DFT results

iridium monosilicide/silicon(001), with Ga segregation | r2SCAN meta-GGA | interfacial energy per unit area (γ_int): 1.19 J/m²
lanthanum/α-Ga₂O₃(11-20) | r²SCAN with HSE06 band edges (remark: this method failed its lab check) | n-type barrier height: -0.31 eV | p-type barrier height: 4.93 eV
I4/mmm Y₂BiO₂(001) grown on Pc Ag₂ZnSiS₄(010) | r²SCAN+rVV10 | shortest interatomic distance across the interface: 2.84 angstrom | dipole potential step across the interface: 0.00 eV
P-3m1 SrMg2Sb2(0001) on I-42d ZnSiAs2(110) | r²SCAN+rVV10 | work per unit area to separate the interface into two free surfaces: 0.69 J/m² | shortest interatomic distance across the interface: 2.51 angstrom | dipole potential step across the interface: -1.25 eV
antimonene on TeO2 | HSE06 with r²SCAN's spin-orbit shift | theoretical Eg(TeO₂): 3.665 eV | theoretical Eg(antimonene): 1.466 eV
Cu(001) on Ta2C(0001) (anti-CdI2 structure) | r²SCAN+rVV10 | reversible work per unit area to separate the interface into two free surfaces: 4.29 J/m² | work of adhesion (capped at twice the metal surface energy): 4.04 J/m² | contact angle θ: 0 deg | interfacial spacing d: 2.09 angstrom
Pnnm FeAs2(101) on F-43m InP(100) | r²SCAN+rVV10 with HSE06 band edges | hole barrier from FeAs₂ into InP: 0.44 eV | electron barrier from InP into FeAs₂: 0.38 eV
I4/mcm ditungsten boride (001) grown on I-42d zinc silicon arsenide (100) | r²SCAN+rVV10 | shortest interatomic distance across the interface: 2.52 angstrom | dipole potential step across the interface: 0.23 eV